First-principles data

Formula & Space group & Case & Functional & Remark & Result \\
\hline
zinc-blende GaSb & F-43m & C on Sb's site, charge -1, no free-carrier scattering, 1e20 defects/cm³ & HSE06 (partly with r2SCAN force constants) + T-matrix and Boltzmann transport & the same calculation in r2SCAN missed its lab check on dopants that give free carriers & mean phonon-defect scattering rate from the mass change alone (0.5 THz) 0.038 ns⁻¹; mean phonon-defect scattering rate from the mass change alone (1 THz) 0.63 ns⁻¹; mean phonon-defect scattering rate from the mass change alone (1.5 THz) 5.2 ns⁻¹; mean phonon-defect scattering rate from the mass change alone (2 THz) 24 ns⁻¹; mean phonon-defect scattering rate from the mass change alone (3 THz) 55 ns⁻¹ \\
α-quartz SiO$_{2}$(0001) with 9.7 geminal OH groups per nm² & - & etch step (*O)2Si(OH)2 + HF(g) + H2O(g) → (*O)2SiF(OH) + H2O(g) + H2O(g) (HF replacing OH, with H2O as the proton's relay), in-plane supercell area: 1.44 nm2 & transition-state theory on ωB97M-V//r2SCAN+rVV10 & r2SCAN+rVV10 missed its lab check on barriers; the products lie above the transition state & log10 of the rate constant of crossing the barrier in s⁻¹ (from the adsorbed state, 25 °C) -2.0; log10 of the rate constant of crossing the barrier in s⁻¹ (from the adsorbed state, 250 °C) 3.5; log10 of the rate constant of crossing the barrier in s⁻¹ (from the adsorbed state, 600 °C) 6.3 \\
CH$_{2}$C(O)CHCC(C)CC* dissociation to CHC(O)CHCC(C)CC* + H* at the (10-11) surface of ruthenium & - & - & harmonic transition-state theory on optB88-vdW//rev-vdW-DF2 & the same calculation in rev-vdW-DF2 missed its lab check on barriers & log10 of the forward rate constant in s⁻¹ (200 °C) 7.2; log10 of the forward rate constant in s⁻¹ (300 °C) 8.2; log10 of the forward rate constant in s⁻¹ (400 °C) 9.0; log10 of the backward rate constant in s⁻¹ (300 °C, per site at unit coverages) 7.3 \\
Si$_{3}$N$_{4}$/Al$_{0.25}$Ga$_{0.75}$N stack with interfaces on the polar Al$_{0.25}$Ga$_{0.75}$N faces & - & Si atom (bonded to 4 N at 1.65 to 1.77 Å; 3.1 Å from the defect's centre; 2.8 Å into the amorphous Si3N4 from the interface at the metal face (0001) of Al0.25Ga0.75N) at interstitial H (charge +1; 1.5 Å into the amorphous Si3N4 from the interface at the metal face (0001) of Al0.25Ga0.75N) in a stack & r2SCAN ΔSCF on HSE06 geometries & atoms' shifts narrowly missed their lab check; one small model of the interface; the frozen core made Si's shifts 12% too large in test molecules & core-level Si 2p binding-energy shift (relative to the mean line inside the amorphous Si3N4 without the defect) -0.34 eV \\
half-Heusler MgPtSb & F-43m, cubic & single-crystalline, (110) top surface, in-plane current with I ⟂ [1-10], specularity parameter p = 0 at all surfaces & r2SCAN + a Boltzmann size-effect model & not checked against measurements; its bulk resistivity comes from a calculation that missed its lab check & thin-film resistivity at 295 K (5 nm thick) 20.5 μΩ cm; thin-film resistivity at 295 K (10 nm thick) 16.4 μΩ cm; thin-film resistivity at 295 K (20 nm thick) 14.1 μΩ cm \\
rutile titanium(IV) oxide & - & F atom occupying an O lattice site (FO), charge 0, spin 1/2, about Cs symmetry, nucleus: O with 3 Ti at 1.88 to 2.02 Å, 2.02 Å from the atom with the most spin & DD-PBE0 on HSE06 geometries & - & isotropic ¹⁷O hyperfine coupling a 6.68 MHz; axial ¹⁷O hyperfine coupling b (A∥ = a + 2b) -3.21 MHz; net spin on the atom (in its Voronoi cell) 0.015 electrons \\
P on the Al site at the (101)[010] symmetric tilt grain boundary in θ-CuAl$_{2}$ & - & area per solute atom of 0.92 nm² & r²SCAN & not checked against measurements; a lower structure of the clean boundary exists & Rice-Wang change in the work of separation per solute atom (negative if embrittling) (solute left where the cleavage finds it) -0.28 eV; change in the work of separation per area (solute left where the cleavage finds it) -0.05 J/m²; free-surface segregation energy from a substitutional site in bulk CuAl2 (negative if bound) (solute left where the cleavage finds it) -0.53 eV \\
gaseous TiCl(NMe2)2 & - & name: chlorobis(dimethylamido)titanium & ωB97M-V without VV10//ωB97X-D3(BJ) & - & dipole moment 3.39 D \\